DFT results

V₂WSe₄Te₂ (space group P3m1, no. 156), spin-unpolarized by OFR2 → calculated band gap 0.0 eV
ZrTa₄CrB₆ (space group P2/m, no. 10) by HSE → calculated band gap 0.0 eV
SnPd₄Ag (space group F4̄3m, no. 216) by GGA-PBEsol → calculated band gap 0.0 eV
ThSi2-type YSi₂ by rMS-RPBEl → calculated band gap 0.0 eV [observed: YSi2 (phase not stated): band gap = 0 eV (metallic, no gap)]
Hf₂Si (space group I4/mcm, no. 140), uniaxial [100] strain of -3% by SCAN → calculated band gap 0.0 eV
SnPb₃Se₄ (space group R3̄m, no. 166) by optB88-vdW → calculated band gap 0.3 eV
Mg₂SiGeP₂As₂ (space group P1, no. 1), P1-ordered, unlike-pair fraction 50% by M05-2X → calculated band gap 3.8 eV
CdS₂O₇ (space group P1̄, no. 2) by r²SCAN → calculated band gap 5.0 eV
WOF₄ (space group C2/c, no. 15) by HSE → calculated band gap 6.2 eV
Zn₃LiKO₄ (space group Cm, no. 8) by HSE → calculated band gap 3.3 eV
Al₃NO₇ (space group R3m, no. 160) by DD-r²SCANH → calculated band gap 6.0 eV
Nb₂O₅ (space group P1̄, no. 2), under 16 GPa by GW (G0W0@HSE06) → calculated band gap 3.7 eV [observed: Nb2O5 (phase not stated) at ambient pressure: band gap = 3.48 eV]